With PBE0-D3(BJ)//ωB97X-D3(BJ), we obtain for gaseous Ir(NH3)⁻ (triplet, in loosely held pieces, anion of: ammineiridium) (remark: the singlet is spin-contaminated, so the true gap is probably about twice this) an electronic energy difference (singlet minus triplet) of 0.45 eV.